We ran r²SCAN+rVV10//rev-vdW-DF2 on Ir(CH2CHCH2)* on Al/Ir-terminated IrAl(110) precovered with 5.9 AlCl/nm² (1.02 nm² cell) (remark: the same calculation in rev-vdW-DF2 missed its lab check on clean surfaces; an adsorbed state may be short-lived) and found that its E_f [reference phases: Ir(s), CH4(g), H2(g)] is 1.85 eV and its change in adsorption energy relative to the clean surface (positive = weaker binding) is -1.44 eV.
We ran DD-PBE0 on r²SCAN geometries on Al interstitial in a-GeSe (Fermi level at mid-gap) (remark: not checked against measurements; a learned potential made the glass) and found that its stable charge state q is 1 e.
We ran r²SCAN+rVV10 on the reaction Y* + 3 F* + 2 Hacac(g) → YF(acac)2(g) + 2 HF(g) at the added Y atom (originally bonded to 6 F) on (010) surface of YF3 with one extra YF3 unit (1.66 nm² cell) (remark: this method missed its lab check on which materials etch) and found that its net reaction energy per atom removed is 2.28 eV.
When the etch step (*Ge)GeCl3 + *Ge-Cl → *Ge-*Ge + GeCl4(g), where the two that stay were already bonded before the step (GeCl4 leaving, with a neighbour's Cl; once the site has reacted with 2 HCl) on Ge(111) with one Cl on each top Ge atom (1.25 nm² cell) is calculated with r²SCAN+rVV10 (remark: this method missed its lab check on barriers; includes the strain of a crowded layer; its electronic state is in doubt), the activation barrier is 0.40 eV and the effective barrier including desorption, defined as the largest rise from any state to a later state is 0.47 eV.